Computed values

When SrCrTcO6 (P312) is calculated with r2SCAN, the closest Tc–O contact distance is 1.89 Å, the closest Cr–O contact distance is 1.92 Å and the closest Sr–O contact distance is 2.53 Å.

We ran r2SCAN on Tl3NpBr2F6 (P-3m1) and found that its closest Np–F contact distance is 2.07 Å, its closest Tl–F contact distance is 3.05 Å and its closest Tl–Br contact distance is 3.31 Å.

We ran r2SCAN on Sr3N2 (R-3c) and found that its closest Sr–N contact distance is 2.58 Å.

When Mg4Ag5Ga2 (P2/m) is calculated with r2SCAN, the nearest-neighbour spacing d(Ga–Ga) is 2.54 Å, the closest Ag–Ga contact distance is 2.65 Å, the nearest-neighbour spacing d(Ag–Ag) is 2.78 Å, the closest Mg–Ag contact distance is 2.85 Å and the closest Mg–Ga contact distance is 2.87 Å.